DFT results

## Hf4S8Sr (space group C2/m)
r2SCAN+rVV10 results
EFG tensor eigenvalue V_zz for Sr: -6.96 ×10²¹ V/m²
strontium electric field gradient (EFG) asymmetry parameter: 0.13
absolute value of the nuclear quadrupole coupling constant of strontium: 51.3 MHz
Sr NQR frequency ν_NQR (highest line): 8.54 MHz

## olivine-type CaGaO4Y (space group Pnma)
r2SCAN results
EFG tensor eigenvalue V_zz for Ca: 3.82 ×10²¹ V/m²
calcium electric field gradient (EFG) asymmetry parameter: 0.20
absolute value of the nuclear quadrupole coupling constant of calcium: 3.77 MHz
Ca NQR frequency ν_NQR (highest line): 0.805 MHz
EFG tensor eigenvalue V_zz for Y: 6.69 ×10²¹ V/m²
yttrium electric field gradient (EFG) asymmetry parameter: 0.56

## Rh6Al5Si (space group Immm)
r2SCAN results
EFG tensor eigenvalue V_zz for Si: -0.59 ×10²¹ V/m²
silicon electric field gradient (EFG) asymmetry parameter: 0.27

## BaSn2 (space group I41/amd)
r2SCAN results
EFG tensor eigenvalue V_zz for Ba: -1.27 ×10²¹ V/m²
barium electric field gradient (EFG) asymmetry parameter: 0.00
absolute value of the nuclear quadrupole coupling constant of barium: 7.26 MHz
Ba NQR frequency ν_NQR (highest line): 3.63 MHz
EFG tensor eigenvalue V_zz for Sn: -15.8 ×10²¹ V/m²
tin electric field gradient (EFG) asymmetry parameter: 0.72

## BaCuS3Y (space group Cmcm)
r2SCAN results
EFG tensor eigenvalue V_zz for Cu: -1.41 ×10²¹ V/m²
copper electric field gradient (EFG) asymmetry parameter: 0.53
absolute value of the nuclear quadrupole coupling constant of copper: 7.51 MHz
Cu NQR frequency ν_NQR (highest line): 3.93 MHz

## CsSiTe3Tl (space group C2/m)
r2SCAN+rVV10 results
EFG tensor eigenvalue V_zz for Si: 1.81 ×10²¹ V/m²
silicon electric field gradient (EFG) asymmetry parameter: 0.88

## Ag2O6TeZr (space group R-3)
r2SCAN results
EFG tensor eigenvalue V_zz for Ag: 5.46 ×10²¹ V/m²
silver electric field gradient (EFG) asymmetry parameter: 0.00
EFG tensor eigenvalue V_zz for Zr: -0.058 ×10²¹ V/m²
zirconium electric field gradient (EFG) asymmetry parameter: 0.00
absolute value of the nuclear quadrupole coupling constant of zirconium: 0.245 MHz
Zr NQR frequency ν_NQR (highest line): 0.073 MHz

## calcium nitride (space group Pbcn)
r2SCAN results
EFG tensor eigenvalue V_zz for N: 1.75 ×10²¹ V/m²
nitrogen electric field gradient (EFG) asymmetry parameter: 0.18
absolute value of the nuclear quadrupole coupling constant of nitrogen: 0.865 MHz
N NQR frequency ν_NQR (highest line): 0.687 MHz

## CdCl8In6 (space group R-3)
r2SCAN+rVV10 results
EFG tensor eigenvalue V_zz for Cd: 0.33 ×10²¹ V/m²
cadmium electric field gradient (EFG) asymmetry parameter: 0.00
EFG tensor eigenvalue V_zz for In: -6.44 ×10²¹ V/m²
indium electric field gradient (EFG) asymmetry parameter: 0.42
absolute value of the nuclear quadrupole coupling constant of indium: 120 MHz
In NQR frequency ν_NQR (highest line): 19.7 MHz

## Fe4Hf5Rh (space group P4/mmm)
r2SCAN results
EFG tensor eigenvalue V_zz for Rh: -4.72 ×10²¹ V/m²
rhodium electric field gradient (EFG) asymmetry parameter: 0.00

## AlB4V (space group Immm)
r2SCAN results
EFG tensor eigenvalue V_zz for V: -0.91 ×10²¹ V/m²
vanadium electric field gradient (EFG) asymmetry parameter: 0.91
absolute value of the nuclear quadrupole coupling constant of vanadium: 1.14 MHz
V NQR frequency ν_NQR (highest line): 0.223 MHz
EFG tensor eigenvalue V_zz for Al: 0.77 ×10²¹ V/m²
aluminum electric field gradient (EFG) asymmetry parameter: 0.30

## Au4Ge3InLa2 (space group P-4m2)
r2SCAN results
EFG tensor eigenvalue V_zz for La: 5.17 ×10²¹ V/m²
lanthanum electric field gradient (EFG) asymmetry parameter: 0.67
absolute value of the nuclear quadrupole coupling constant of lanthanum: 25.8 MHz
La NQR frequency ν_NQR (highest line): 5.26 MHz
EFG tensor eigenvalue V_zz for In: -12.1 ×10²¹ V/m²
indium electric field gradient (EFG) asymmetry parameter: 0.00

## Cu2LaNi2 (space group I4/mmm)
r2SCAN results
EFG tensor eigenvalue V_zz for La: 0.27 ×10²¹ V/m²
lanthanum electric field gradient (EFG) asymmetry parameter: 0.00
absolute value of the nuclear quadrupole coupling constant of lanthanum: 1.33 MHz
La NQR frequency ν_NQR (highest line): 0.286 MHz
EFG tensor eigenvalue V_zz for Ni: -3.47 ×10²¹ V/m²
nickel electric field gradient (EFG) asymmetry parameter: 0.00

## Co4Zn9Zr11 (space group Cmmm)
r2SCAN results
EFG tensor eigenvalue V_zz for Co: 7.00 ×10²¹ V/m²
cobalt electric field gradient (EFG) asymmetry parameter: 0.80
absolute value of the nuclear quadrupole coupling constant of cobalt: 71.1 MHz
Co NQR frequency ν_NQR (highest line): 14.2 MHz

## Mg3MnRh3 (space group R-3m)
r2SCAN results
EFG tensor eigenvalue V_zz for Mg: 2.54 ×10²¹ V/m²
magnesium electric field gradient (EFG) asymmetry parameter: 0.09
absolute value of the nuclear quadrupole coupling constant of magnesium: 12.2 MHz
Mg NQR frequency ν_NQR (highest line): 3.66 MHz
EFG tensor eigenvalue V_zz for Mn: 6.31 ×10²¹ V/m²
manganese electric field gradient (EFG) asymmetry parameter: 0.11

## CsMgP3Zn3 (space group Pmm2)
r2SCAN results
EFG tensor eigenvalue V_zz for Cs: -4.16 ×10²¹ V/m²
cesium electric field gradient (EFG) asymmetry parameter: 0.10
absolute value of the nuclear quadrupole coupling constant of cesium: 0.345 MHz
Cs NQR frequency ν_NQR (highest line): 0.074 MHz
EFG tensor eigenvalue V_zz for Mg: -1.47 ×10²¹ V/m²
magnesium electric field gradient (EFG) asymmetry parameter: 0.53

## ScSn2Zr2 (space group P4/mbm)
r2SCAN results
EFG tensor eigenvalue V_zz for Sc: 0.50 ×10²¹ V/m²
scandium electric field gradient (EFG) asymmetry parameter: 0.00
absolute value of the nuclear quadrupole coupling constant of scandium: 2.68 MHz
Sc NQR frequency ν_NQR (highest line): 0.575 MHz
EFG tensor eigenvalue V_zz for Zr: 2.49 ×10²¹ V/m²
zirconium electric field gradient (EFG) asymmetry parameter: 0.31

## Cu6Se8VW (space group F-43m)
r2SCAN results
EFG tensor eigenvalue V_zz for Cu: 5.45 ×10²¹ V/m²
copper electric field gradient (EFG) asymmetry parameter: 0.22
absolute value of the nuclear quadrupole coupling constant of copper: 29.0 MHz
Cu NQR frequency ν_NQR (highest line): 14.6 MHz
EFG tensor eigenvalue V_zz for V: -6.46 ×10²¹ V/m²
vanadium electric field gradient (EFG) asymmetry parameter: 0.00

## AmCdCsPo3 (space group Cmcm)
r2SCAN+rVV10 results
EFG tensor eigenvalue V_zz for Cs: 1.91 ×10²¹ V/m²
cesium electric field gradient (EFG) asymmetry parameter: 0.20
absolute value of the nuclear quadrupole coupling constant of cesium: 0.158 MHz
Cs NQR frequency ν_NQR (highest line): 0.034 MHz
EFG tensor eigenvalue V_zz for Cd: -4.27 ×10²¹ V/m²
cadmium electric field gradient (EFG) asymmetry parameter: 0.36

## AgOTf (space group R-3)
r2SCAN+rVV10 results
EFG tensor eigenvalue V_zz for Ag: -5.24 ×10²¹ V/m²
silver electric field gradient (EFG) asymmetry parameter: 0.00
EFG tensor eigenvalue V_zz for C: -2.98 ×10²¹ V/m²
carbon electric field gradient (EFG) asymmetry parameter: 0.00
EFG tensor eigenvalue V_zz for S: -0.58 ×10²¹ V/m²
sulfur electric field gradient (EFG) asymmetry parameter: 0.00

## Ga3Sb3Y10 (space group P-62m)
r2SCAN results
EFG tensor eigenvalue V_zz for Ga: 6.16 ×10²¹ V/m²
gallium electric field gradient (EFG) asymmetry parameter: 0.20
absolute value of the nuclear quadrupole coupling constant of gallium: 25.5 MHz
Ga NQR frequency ν_NQR (highest line): 12.8 MHz
EFG tensor eigenvalue V_zz for Sb: 10.0 ×10²¹ V/m²
antimony electric field gradient (EFG) asymmetry parameter: 0.39

## Ga4IrRu2Sr (space group R-3m)
r2SCAN results
EFG tensor eigenvalue V_zz for Sr: -1.74 ×10²¹ V/m²
strontium electric field gradient (EFG) asymmetry parameter: 0.00
absolute value of the nuclear quadrupole coupling constant of strontium: 12.9 MHz
Sr NQR frequency ν_NQR (highest line): 2.14 MHz
EFG tensor eigenvalue V_zz for Ru: 1.05 ×10²¹ V/m²
ruthenium electric field gradient (EFG) asymmetry parameter: 0.00

## CuAu6Sn (space group P4/mmm)
r2SCAN results
EFG tensor eigenvalue V_zz for Cu: 0.69 ×10²¹ V/m²
copper electric field gradient (EFG) asymmetry parameter: 0.00
absolute value of the nuclear quadrupole coupling constant of copper: 3.69 MHz
Cu NQR frequency ν_NQR (highest line): 1.84 MHz
EFG tensor eigenvalue V_zz for Sn: 2.48 ×10²¹ V/m²
tin electric field gradient (EFG) asymmetry parameter: 0.00

## Ag2F6Li2Mg (space group C2/m)
r2SCAN results
EFG tensor eigenvalue V_zz for Mg: 0.56 ×10²¹ V/m²
magnesium electric field gradient (EFG) asymmetry parameter: 0.10
absolute value of the nuclear quadrupole coupling constant of magnesium: 2.68 MHz
Mg NQR frequency ν_NQR (highest line): 0.803 MHz

## CsHg2Se4Tl (space group I222)
r2SCAN+rVV10 results
EFG tensor eigenvalue V_zz for Cs: 4.58 ×10²¹ V/m²
cesium electric field gradient (EFG) asymmetry parameter: 0.21
absolute value of the nuclear quadrupole coupling constant of cesium: 0.380 MHz
Cs NQR frequency ν_NQR (highest line): 0.081 MHz
EFG tensor eigenvalue V_zz for Tl: -2.75 ×10²¹ V/m²
thallium electric field gradient (EFG) asymmetry parameter: 0.90

## Cs2O8PdS2 (space group P-1)
r2SCAN results
EFG tensor eigenvalue V_zz for Cs: -6.73 ×10²¹ V/m²
cesium electric field gradient (EFG) asymmetry parameter: 0.97
absolute value of the nuclear quadrupole coupling constant of cesium: 0.558 MHz
Cs NQR frequency ν_NQR (highest line): 0.107 MHz
EFG tensor eigenvalue V_zz for S: -2.98 ×10²¹ V/m²
sulfur electric field gradient (EFG) asymmetry parameter: 0.75

## Co4Fe (space group I4/m)
r2SCAN results
EFG tensor eigenvalue V_zz for Fe: -0.75 ×10²¹ V/m²
iron electric field gradient (EFG) asymmetry parameter: 0.00
EFG tensor eigenvalue V_zz for Co: -1.20 ×10²¹ V/m²
cobalt electric field gradient (EFG) asymmetry parameter: 0.86
absolute value of the nuclear quadrupole coupling constant of cobalt: 12.2 MHz
Co NQR frequency ν_NQR (highest line): 2.40 MHz

## ordered SrTe0.5S0.5 (space group R-3m)
r2SCAN+rVV10 results
EFG tensor eigenvalue V_zz for Sr: 0.33 ×10²¹ V/m²
strontium electric field gradient (EFG) asymmetry parameter: 0.00
absolute value of the nuclear quadrupole coupling constant of strontium: 2.46 MHz
Sr NQR frequency ν_NQR (highest line): 0.411 MHz
EFG tensor eigenvalue V_zz for Te: 6.14 ×10²¹ V/m²
tellurium electric field gradient (EFG) asymmetry parameter: 0.00

## AgTe2Tl3 (space group P21/c)
r2SCAN+rVV10 results
EFG tensor eigenvalue V_zz for Ag: 3.93 ×10²¹ V/m²
silver electric field gradient (EFG) asymmetry parameter: 0.24

## Co3Fe2Ti (space group Cmmm)
r2SCAN results
EFG tensor eigenvalue V_zz for Ti: 0.42 ×10²¹ V/m²
titanium electric field gradient (EFG) asymmetry parameter: 0.18
absolute value of the nuclear quadrupole coupling constant of titanium: 2.51 MHz
Ti NQR frequency ν_NQR (highest line): 0.536 MHz

## AgMg2Pd3 (space group P-3m1)
r2SCAN results
EFG tensor eigenvalue V_zz for Mg: 0.26 ×10²¹ V/m²
magnesium electric field gradient (EFG) asymmetry parameter: 0.00
absolute value of the nuclear quadrupole coupling constant of magnesium: 1.25 MHz
Mg NQR frequency ν_NQR (highest line): 0.375 MHz
EFG tensor eigenvalue V_zz for Ag: -1.95 ×10²¹ V/m²
silver electric field gradient (EFG) asymmetry parameter: 0.00

## LaCo4Ge4 (space group I4/m)
r2SCAN results
EFG tensor eigenvalue V_zz for La: 13.1 ×10²¹ V/m²
lanthanum electric field gradient (EFG) asymmetry parameter: 0.00
absolute value of the nuclear quadrupole coupling constant of lanthanum: 65.4 MHz
La NQR frequency ν_NQR (highest line): 14.0 MHz
EFG tensor eigenvalue V_zz for Co: -5.50 ×10²¹ V/m²
cobalt electric field gradient (EFG) asymmetry parameter: 0.10